With r2SCAN + T-matrix and Boltzmann transport, we obtain for a Li-on-C substitution in 4H-SiC (4H polytype, quasi-cubic (k) C site, charge +1, Li relaxed off the site, like an interstitial beside a vacancy, no free-carrier scattering, averaged over directions) (remark: this method missed its lab check on dopants that give free carriers; the defect's scattering is probably a little low; rough, as it's largely extrapolated to long waves) a lattice thermal conductivity (LTC) with 1 × 10^21 defects/cm^3 at T = 300 K of 50.9 W/(m·K).

With r2SCAN + T-matrix and Boltzmann transport, we obtain for a Ni-on-Ga substitution in wurtzite GaN [P6₃mc, No. 186] (charge -1, 2 unpaired electrons, no free-carrier scattering, 1e20 defects/cm³, averaged over directions) (remark: this method missed its lab check on dopants that give free carriers; the defect's scattering is probably a little low; leaves out scattering by the defect's spin or reorientation) a κ_L (300 K, boundary MFP 20 nm) of 17.9 W/(m·K), a κ_L (300 K, boundary MFP 100 nm) of 42.2 W/(m·K) and a κ_L (300 K, boundary MFP 1000 nm) of 80.4 W/(m·K).

Calculations on the As interstitial in beta-Ga₂O₃ (charge +5, no free-carrier scattering, averaged over directions) with r2SCAN + T-matrix and Boltzmann transport (remark: this method missed its lab check on dopants that give free carriers; the defect's scattering is probably a little low) yield a κ_L at 300 K with 1 × 10¹⁷ defects/cm³ of 18.7 W/(m·K), a phonon heat conductivity for 1 × 10¹⁸ defects per cubic centimetre at 300 K of 18.5 W/(m·K), a lattice thermal conductivity κ_l (300 K, 1e19 defects/cm³) of 17.1 W/(m·K), a κ_ph (T = 300 K, N_def = 1 × 10²⁰ cm⁻³) of 11.6 W/(m·K) and a lattice thermal conductivity (LTC) with 1 × 10^21 defects/cm^3 at T = 300 K of 5.70 W/(m·K).

Calculations on a Co-on-In substitution in ZB InAs (charge -1, 3 unpaired electrons, no free-carrier scattering, 1e20 defects/cm³) with r2SCAN + T-matrix and Boltzmann transport (remark: this method missed its lab check on dopants that give free carriers; the defect's scattering is probably a little low; leaves out scattering by the defect's spin or reorientation; the host's gap nearly or wholly closes in this functional) yield a lattice thermal conductivity κ_L at 300 K including only the force-constant perturbation of the defect of 20.4 W/(m·K).

Calculations on the P interstitial in alpha-Al₂O₃ [R3̄c, No. 167] (charge -1, no free-carrier scattering, 1e20 defects/cm³, averaged over directions) with PBEsol (partly with r2SCAN force constants) + T-matrix and Boltzmann transport (remark: the same calculation in r2SCAN missed its lab check on dopants that give free carriers; the defect's scattering is probably a little low) yield a phonon thermal conductivity at 300 K including only the defect's force-constant perturbation and not its mass of 23.8 W/(m·K).